DFT results

Q: What does CCSD(T)//ωB97X-D3(BJ) give for the bimolecular gas-phase addition step CH<sub>4</sub> + MoO<sub>2</sub>F<sub>2</sub> → Mo(CH<sub>3</sub>O)(OH)F<sub>2</sub> (remark: not checked against measurements)?
A: The reaction enthalpy at 298 K is 182.4 kJ/mol.

Task: estimate the r2SCAN-D4//ωB97X-D3(BJ) result for gas-phase abstraction from NbBr<sub>5</sub> by SiCl<sub>3</sub> to form NbBr<sub>4</sub> and SiBrCl<sub>3</sub> (remark: the same calculation in ωB97M-V missed its lab check on transition metals' reaction enthalpies).
Answer: reaction enthalpy at 298 K -141.5 kJ/mol

Q: What does rev-vdW-DF2//PBE0-D3(BJ) give for the gas-phase reaction cyclo[C(CH2CH3)CH2CH2CH2CH2CH] → cyclo[C(CHCH2)CH2CH2CH2CH2CH] + H2 (remark: not checked against measurements)?
A: The reaction enthalpy at 298 K is 97.0 kJ/mol.

Task: estimate the r2SCAN-D4//PBE0-D3(BJ) result for the gas-phase reaction CH3NCH2 → CH2NCH2 + H (remark: not checked against measurements).
Answer: reaction enthalpy at 298 K 339.8 kJ/mol

Q: What does ωB97M(2)//PBE0-D3(BJ) give for the gas-phase reaction C2H4 → C2H2 + H2 (remark: not checked against measurements)?
A: The reaction enthalpy at 298 K is 180.5 kJ/mol.

Task: estimate the ωB97M(2)//PBE0-D3(BJ) result for the gas-phase reaction BHCl2 → BCl2 + H (remark: not checked against measurements).
Answer: reaction enthalpy at 298 K 440.5 kJ/mol

Q: What does optB88-vdW//PBE0-D3(BJ) give for the gas-phase reaction Al(CH3CH(CH3)O)I2 → AlHI2 + CH3C(CH3)O (remark: not checked against measurements)?
A: The reaction enthalpy at 298 K is 168.8 kJ/mol.

Task: estimate the CCSD(T)//PBE0-D3(BJ) result for the gas-phase reaction HfCl4 → HfCl3 + Cl (remark: not checked against measurements).
Answer: reaction enthalpy at 298 K 501.2 kJ/mol

Q: What does PBE0-D3(BJ) give for the gas-phase reaction AlHBr2 → AlHBr + Br (remark: not checked against measurements)?
A: The reaction enthalpy at 298 K is 409.7 kJ/mol and the reaction entropy at 298 K and 1 bar is 134 J/(mol K).

Q: What does PBE0-D3(BJ) give for the gas-phase reaction Si(iPr)4 → SiH(iPr)3 + propene (remark: not checked against measurements)?
A: The reaction enthalpy at 298 K is 113.8 kJ/mol and the reaction entropy at 298 K and 1 bar is 201 J/(mol K).

Q: What does ωB97M-V//PBE0-D3(BJ) give for the gas-phase reaction SbBr3 + H2O → SbBr2(OH) + HBr (remark: not checked against measurements)?
A: The reaction enthalpy at 298 K is 48.4 kJ/mol, the Gibbs energy of reaction at 298 K and 1 bar is 46 kJ/mol, the Gibbs energy of reaction at 500 K and 1 bar is 43 kJ/mol and the Gibbs energy of reaction at 700 K and 1 bar is 39 kJ/mol.

Q: What does PBE0-D3(BJ) give for the gas-phase reaction Si2Cl6 + HF → Si(SiCl3)FCl2 + HCl?
A: The reaction enthalpy at 298 K is -34.1 kJ/mol and the reaction entropy at 298 K and 1 bar is 18 J/(mol K).

Task: estimate the optB88-vdW//PBE0-D3(BJ) result for the gas-phase reaction cyclo[C(CH3)(SiI3)CHCHCHCH] → cyclo[C(CH3)(SiI2)CHCHCHCH] + I (remark: not checked against measurements).
Answer: reaction enthalpy at 298 K 267.6 kJ/mol

Task: estimate the RPBE//PBE0-D3(BJ) result for the gas-phase reaction AlH3(N(CH3)3) → AlH3 + N(CH3)3 (remark: the same calculation in ωB97M-V missed its lab check).
Answer: reaction enthalpy at 298 K 93.8 kJ/mol

Q: What does ωB97M-V//PBE0-D3(BJ) give for the gas-phase reaction MoO2Cl2 + NH3 → MoO2Cl(NH2) + HCl (remark: not checked against measurements)?
A: The reaction enthalpy at 298 K is 38.9 kJ/mol, the Gibbs energy of reaction at 298 K and 1 bar is 39 kJ/mol, the Gibbs energy of reaction at 500 K and 1 bar is 38 kJ/mol and the Gibbs energy of reaction at 700 K and 1 bar is 37 kJ/mol.

Q: What does CCSD(T)//PBE0-D3(BJ) give for the gas-phase reaction Se(OEt)2 → SeH(OEt) + MeCHO (remark: not checked against measurements)?
A: The reaction enthalpy at 298 K is 15.7 kJ/mol.